Simulation summary

Crystal & Case & Functional & CN_eff(Ca) & Mean bond length of calcium atoms [angstrom] & CN_eff(Zr) & Mean bond length of zirconium atoms [angstrom] & CN_eff(O) & Mean bond length of oxygen atoms [angstrom] \\
\hline
antipolar orthorhombic Pbca ZrO$_2$ with a calcium cation fraction of 6.25% and a compensating oxygen-vacancy concentration of 3.12% of O sites & polar-phase (111) in-plane lattice, ε$_∥$ = +2%, this phase in its lowest-energy epitaxial orientation, single quasirandom Zr$_{30}$Ca$_2$O$_{62}$ supercell & r²SCAN+rVV10 & 6.2 & 2.361 & 6.5 & 2.150 & 3.3 & 2.154 \\